At the HSE06+BSE level, monoclinic ScInC<sub>3</sub>N<sub>6</sub> (space group Cm) (with the lattice vectors of YScC<sub>3</sub>N<sub>6</sub>) shows a binding energy of the lowest direct exciton of 0.634 eV and an energy of the lowest bright exciton of 2.571 eV.
According to HSE06+BSE, SrTeO3 (space group P21/c) has a binding energy of the lowest direct exciton of 1.149 eV, an energy of the lowest bright exciton of 4.021 eV and a refractive index at 589 nm with excitons of 1.993.
According to HSE06+BSE, hexagonal scandium oxide (space group P6<sub>3</sub>mc) (at 12 gigapascals) has a binding energy of the lowest direct exciton of 0.488 eV, an energy of the lowest bright exciton of 2.774 eV, a reflectance at 589 nm of 16.38 % and a refractive index at 589 nm of 2.360. Measurements on Sc2O3 (phase not stated) at ambient pressure find a refractive index of 1.994 (at 589 nm, only one index listed).
According to HSE06+BSE, cubic barium gallium niobium oxide (Ba<sub>2</sub>GaNbO<sub>6</sub>) (space group Fm-3m) has a binding energy of the lowest direct exciton of 0.833 eV and a refractive index at 589 nm with excitons of 2.263.
According to G0W0+BSE, KNbO3 (space group P4mm) (+5.4% shear strain between [110] and [001]) has a binding energy of the lowest direct exciton of 0.585 eV, an energy of the lowest bright exciton of 3.955 eV and a refractive index at 589 nm with excitons of 2.296. In experiments on unstrained KNbO3 (Amm2), the refractive index is 2.33 (at 633 nm).
At the HSE06+BSE level, Y2Si2O7 (space group Fd-3m) (+1% uniaxial strain along [110]) shows a binding energy of the lowest direct exciton of 0.802 eV and a refractive index at 589 nm with excitons of 1.996. As measured, unstrained Y2Si2O7 (phase not stated) has a refractive index of 1.744 (at 589 nm, greatest principal value).
According to HSE06+BSE, Mg2C3 (space group Pnnm) (+2% biaxial strain in the (001) plane, other dimensions held) has a binding energy of the lowest direct exciton of 0.642 eV and a refractive index at 589 nm with excitons of 2.626.
According to G0W0+BSE, trigonal TiP<sub>2</sub>O<sub>6</sub>F<sub>2</sub> (space group P-3m1) has a binding energy of the lowest direct exciton of 1.338 eV, an energy of the lowest bright exciton of 4.201 eV and a refractive index at 589 nm with excitons of 1.770.
According to HSE06+BSE, SiO2 (space group P21) has a binding energy of the lowest direct exciton of 1.349 eV and a refractive index at 589 nm with excitons of 1.549. Measurements on SiO2 (amorphous, fused silica) find a refractive index of 1.484 (at 313.2 nm). Measurements on SiO2 (α-quartz, P3121) find an exciton binding energy of 0.6 eV (single crystal, approximate, absorption edge minus first exciton peak).
At the HSE06+BSE level, Ge2H6O2Se (space group Cmcm) shows a binding energy of the lowest direct exciton of 1.131 eV, an energy of the lowest bright exciton of 2.752 eV and a refractive index at 589 nm with excitons of 2.109.
According to HSE06+BSE, tetragonal carbon disulfide (space group P4<sub>2</sub>/mnm) has a binding energy of the lowest direct exciton of 2.204 eV and an energy of the lowest bright exciton of 3.100 eV.
At the HSE06+BSE level, triclinic C<sub>6</sub>H<sub>8</sub>N<sub>10</sub>O<sub>10</sub> (space group P-1) (at 3 gigapascals) shows a binding energy of the lowest direct exciton of 2.267 eV and an energy of the lowest bright exciton of 2.548 eV.
At the G0W0+BSE level, monoclinic C<sub>2</sub>H<sub>12</sub>F<sub>6</sub>N<sub>6</sub>Ti (space group C2/m) ((001) in-plane biaxial strain of +2.4%, no out-of-plane cell relaxation) (remark: doubtful: the cells may be in different spin or electronic states, so their differences needn't come from the stated change) shows a binding energy of the lowest direct exciton of 1.873 eV.
At the HSE06+BSE level, trigonal SrHfP<sub>2</sub>O<sub>8</sub> (space group P-3) shows a binding energy of the lowest direct exciton of 1.041 eV, a reflectance at 589 nm of 7.676 % and a refractive index at 589 nm of 1.766.
According to G0W0+BSE, monoclinic ordered Ba<sub>0.5</sub>Sr<sub>0.5</sub>O<sub>2</sub> (space group C2/m) (at 4 gigapascals) has a binding energy of the lowest direct exciton of 1.720 eV, a reflectance at 589 nm of 8.758 % and a refractive index at 589 nm of 1.841.
According to HSE06+BSE, rhombohedral CsBrF<sub>2</sub> (space group R-3m) has a binding energy of the lowest direct exciton of 3.921 eV.